Computed values

crystal; space group; functional; result
Al₃Ca₂Mg; R3̄m, rhombohedral; DFT (r2SCAN); "bare intraband plasma frequency ħω_p 5.79 eV; minimum unscreened plasma energy over polarizations 4.75 eV; lowest plasmon energy 12.39 eV; −ε1/ε2 at 633 nm 0.48; solar-weighted absorptance of an optically thick sample 33 %; T_vis of a 10 nm film 28 %"
Bi₂CaO₈Ta; Cmmm, orthorhombic; DFT (r2SCAN); "bare intraband plasma frequency ħω_p 2.55 eV; minimum unscreened plasma energy over polarizations 1.11 eV; lowest plasmon energy 1.40 eV; onset of interband transitions 0.68 eV; optical transparency window width ΔE above the plasmon 0.65 eV; solar-weighted absorptance of an optically thick sample 76 %"
BLi₂Pt₃; P4₃32, cubic; DFT (r2SCAN); "bare intraband plasma frequency ħω_p 3.10 eV; −ε1/ε2 at 633 nm 0.32; solar-weighted absorptance of an optically thick sample 37 %; T_vis of a 10 nm film 25 %; ⟨ε2^inter⟩ (800–2500 nm) 49"
H₂NaPd₃; Cmmm, orthorhombic; DFT (r2SCAN); "bare intraband plasma frequency ħω_p 4.50 eV; minimum unscreened plasma energy over polarizations 3.60 eV; −ε1/ε2 at 633 nm 0.02; solar-weighted absorptance of an optically thick sample 47 %; T_vis of a 10 nm film 36 %; hyperbolic window width 0.00 eV"
SbSc₅Te₄; I4/m, tetragonal; r2SCAN+rVV10; "bare intraband plasma frequency ħω_p 4.48 eV; minimum unscreened plasma energy over polarizations 4.38 eV; lowest plasmon energy 16.93 eV; solar-weighted absorptance of an optically thick sample 56 %; T_vis of a 10 nm film 59 %; hyperbolic window width 0.00 eV"
Sc3RuAl3Si2; P-62m; DFT (r2SCAN); "bare intraband plasma frequency ħω_p 2.19 eV; minimum unscreened plasma energy over polarizations 1.98 eV; lowest plasmon energy 16.79 eV; solar-weighted absorptance of an optically thick sample 49 %; T_vis of a 10 nm film 24 %; hyperbolic window width 0.00 eV"
CoLa₆Zn₂; P6̄2m, hexagonal; DFT (r2SCAN); "bare intraband plasma frequency ħω_p 2.57 eV; minimum unscreened plasma energy over polarizations 2.13 eV; lowest plasmon energy 10.94 eV; −ε1/ε2 at 633 nm 0.59; solar-weighted absorptance of an optically thick sample 30 %; T_vis of a 10 nm film 22 %"
Ga₅Rh₂Y; Immm, orthorhombic; DFT (r2SCAN); "bare intraband plasma frequency ħω_p 4.73 eV; minimum unscreened plasma energy over polarizations 4.09 eV; lowest plasmon energy 14.69 eV; −ε1/ε2 at 633 nm 0.14; solar-weighted absorptance of an optically thick sample 40 %; T_vis of a 10 nm film 24 %"
Ca3IrAl3Si2; P-62m; DFT (r2SCAN); "bare intraband plasma frequency ħω_p 3.68 eV; minimum unscreened plasma energy over polarizations 2.79 eV; lowest plasmon energy 14.11 eV; solar-weighted absorptance of an optically thick sample 51 %; T_vis of a 10 nm film 27 %; hyperbolic window width 0.00 eV"
BaPt₂Zn₅; Immm, orthorhombic; DFT (r2SCAN); "bare intraband plasma frequency ħω_p 4.72 eV; minimum unscreened plasma energy over polarizations 3.67 eV; lowest plasmon energy 10.94 eV; −ε1/ε2 at 633 nm 0.79; solar-weighted absorptance of an optically thick sample 34 %; T_vis of a 10 nm film 35 %"
LaMg₂Sn₂Zn₂; R3̄m, rhombohedral; DFT (r2SCAN); "bare intraband plasma frequency ħω_p 4.40 eV; minimum unscreened plasma energy over polarizations 2.74 eV; lowest plasmon energy 12.46 eV; solar-weighted absorptance of an optically thick sample 40 %; T_vis of a 10 nm film 15 %; hyperbolic window width 0.00 eV"
BaPt2Ga3; Cmcm; DFT (r2SCAN); "bare intraband plasma frequency ħω_p 3.49 eV; minimum unscreened plasma energy over polarizations 3.38 eV; lowest plasmon energy 12.52 eV; −ε1/ε2 at 633 nm 0.12; solar-weighted absorptance of an optically thick sample 43 %; T_vis of a 10 nm film 28 %"
LuSn₂; Cmcm, orthorhombic; DFT (r2SCAN); "bare intraband plasma frequency ħω_p 5.44 eV; minimum unscreened plasma energy over polarizations 4.69 eV; lowest plasmon energy 14.43 eV; −ε1/ε2 at 633 nm 0.23; solar-weighted absorptance of an optically thick sample 35 %; T_vis of a 10 nm film 23 %"
Ca₃Ge₄Rh₄; Immm, orthorhombic; DFT (r2SCAN); "bare intraband plasma frequency ħω_p 3.58 eV; minimum unscreened plasma energy over polarizations 2.66 eV; lowest plasmon energy 14.74 eV; −ε1/ε2 at 633 nm 0.24; solar-weighted absorptance of an optically thick sample 42 %; T_vis of a 10 nm film 29 %"
Ca₂Ge₃PtZn₄; P4̄m2, tetragonal; DFT (r2SCAN); "bare intraband plasma frequency ħω_p 4.49 eV; minimum unscreened plasma energy over polarizations 2.76 eV; lowest plasmon energy 14.01 eV; solar-weighted absorptance of an optically thick sample 45 %; T_vis of a 10 nm film 24 %; hyperbolic window width 0.00 eV"
Al₂ErGe₂; P3̄m1, trigonal; DFT (r2SCAN); "bare intraband plasma frequency ħω_p 4.97 eV; minimum unscreened plasma energy over polarizations 1.84 eV; lowest plasmon energy 15.64 eV; onset of interband transitions 0.30 eV; solar-weighted absorptance of an optically thick sample 48 %; T_vis of a 10 nm film 28 %"